C4H6AgN3O5 (No. 62) by DFT-r2SCAN → band gap E<sub>g</sub> neglecting spin-orbit coupling (r2SCAN) 2.72 eV
GaGeSe<sub>3</sub> (P-31m, #162) by DFT-r2SCAN → band gap E<sub>g</sub> neglecting spin-orbit coupling (r2SCAN) 0.93 eV
Li<sub>6</sub>Ac<sub>2</sub>O<sub>5</sub>(O<sub>2</sub>) (P-1, #2) by DFT-r2SCAN → band gap E<sub>g</sub> neglecting spin-orbit coupling (r2SCAN) 3.79 eV
K<sub>2</sub>HgSnSe<sub>4</sub> (I-42m, #121) by DFT-r2SCAN → band gap E<sub>g</sub> neglecting spin-orbit coupling (r2SCAN) 1.95 eV [observed: K2HgSnSe4 (tetragonal): band gap = 2.01 eV]
La<sub>2</sub>YSbO<sub>7</sub> (Imma, #74) by DFT-r2SCAN → band gap E<sub>g</sub> neglecting spin-orbit coupling (r2SCAN) 3.54 eV
C<sub>12</sub>H<sub>9</sub>I<sub>2</sub>N<sub>3</sub>Pb (Cc, #9) by DFT-r2SCAN → band gap E<sub>g</sub> neglecting spin-orbit coupling (r2SCAN) 1.76 eV
CaSO4 (I41/amd) by DFT-r2SCAN → band gap E<sub>g</sub> neglecting spin-orbit coupling (r2SCAN) 6.79 eV
KNa<sub>2</sub>NpO<sub>5</sub> (Immm, #71) by DFT-r2SCAN → band gap E<sub>g</sub> neglecting spin-orbit coupling (r2SCAN) 1.37 eV
skutterudite Co<sub>2</sub>Ge<sub>3</sub>S<sub>3</sub> by DFT-r2SCAN → band gap E<sub>g</sub> neglecting spin-orbit coupling (r2SCAN) 0.75 eV
Y7O6F9 (C2) by DFT-r2SCAN → band gap E<sub>g</sub> neglecting spin-orbit coupling (r2SCAN) 5.60 eV
C<sub>18</sub>H<sub>14</sub>ClN<sub>3</sub> (P-1, #2) by DFT-r2SCAN → band gap E<sub>g</sub> neglecting spin-orbit coupling (r2SCAN) 2.16 eV
CdGa<sub>2</sub>Te<sub>2</sub>Se<sub>2</sub> (C2, #5) by DFT-r2SCAN → band gap E<sub>g</sub> neglecting spin-orbit coupling (r2SCAN) 1.59 eV
KAgZrTe<sub>3</sub> (P2<sub>1</sub>/m, #11) by DFT-r2SCAN → band gap E<sub>g</sub> neglecting spin-orbit coupling (r2SCAN) 0.28 eV
BaF<sub>2</sub> (barium fluoride) (P-62m, #189) by DFT-r2SCAN → band gap E<sub>g</sub> neglecting spin-orbit coupling (r2SCAN) 7.08 eV [observed: BaF2 (cubic fluorite, Fm-3m): band gap = 11.0 eV]
Ruddlesden–Popper Cs<sub>3</sub>Pb<sub>2</sub>Br<sub>7</sub> by DFT-r2SCAN → band gap E<sub>g</sub> neglecting spin-orbit coupling (r2SCAN) 2.34 eV
Ba<sub>3</sub>InS<sub>4</sub>Cl (I4/mcm, #140) by DFT-r2SCAN → band gap E<sub>g</sub> neglecting spin-orbit coupling (r2SCAN) 3.29 eV